First-principles data

crystal, space group, system, method, remark, result, measured
Mg2Al2S5, P-3m1, -, r2SCAN+rVV10, -, ρ 2.45 g/cm3; decomposition energy (negative if stable) 29 meV per atom; cohesive energy E_c 4.39 eV per atom, -
LuNi, Pnma, -, r²SCAN, -, net spin moment 0.00 μ_B/atom, -
δ-FeAl3Si2(110) surface, Pbcn, NM calculation, PBEsol, -, surface formation energy 1.45 J/m2, -
Cu8Ti15RuO40, P1, -, HSE06, -, E_form -2.42 eV per atom, -
Y15AlZr16O56, R-3m, -, HSE06, -, calculated band-gap energy 4.23 eV, -
Li3Ni4CrO8, C2/m, -, r2SCAN+U, -, ρ 5.18 g/cm3; decomposition energy (negative if stable) 38 meV per atom; density of states at the Fermi energy 0.15 per eV per atom, -
SnGe2As3, P-3m1, -, optB86b-vdW, -, E_form 0.03 eV per atom, -
RuRh36Sn23, R3, -, r²SCAN, -, bulk elastic modulus 162 GPa, -
CsBa2As5, Cmc21, -, r2SCAN+rVV10, -, ρ 5.17 g/cm3; decomposition energy (negative if stable) -1 meV per atom; cohesive energy E_c 3.48 eV per atom, -
Ti4VSiSb2, I4/mcm, -, r²SCAN, -, shear modulus G 74 GPa; modulus of elasticity in tension 186 GPa, -
Al2BiAs, I-42d, -, r2SCAN with spin-orbit coupling, -, overall proportion of VBM spin polarization along one axis from r2SCAN 50 %; r2SCAN spin splitting at the conduction band minimum 0.000 meV; r²SCAN linear spin-splitting constant α_CBM 0.01 eV Å; proportion of Rashba-type spin texture at the CB edge calculated with r²SCAN 0.00 %; valley splitting at the valence band maximum (r2SCAN) 0.000 meV, -
RuB, P-6m2, dilute Mo solute, r²SCAN, -, E_sol(Mo) 0.55 eV; E_sol(Mo) at the solubility limit 1.24 eV; change in supercell volume due to one Mo atom 2.4 Å³, -
Sr7MnRh8Te8O48, C2, -, r²SCAN, the magnetic order is undecided, maximum local magnetic moment 4.39 μ_B; μ_0M 0.04 T; E(lowest non-FM order) − E(FM) -1 meV per magnetic atom, -
Li2Au4In3, C2/m, -, r²SCAN, -, mean atomic volume 18.5 A^3/atom, -
ZrSiO4, I41/amd, -, r²SCAN, -, ρ 4.63 g/cm3; decomposition energy (negative if stable) -40 meV per atom; cohesive energy E_c 7.04 eV per atom, "density = 4.69 g/cm³ (zircon, 298 K)"
TaBe3, R-3m, -, r²SCAN, -, bulk elastic modulus 170 GPa, -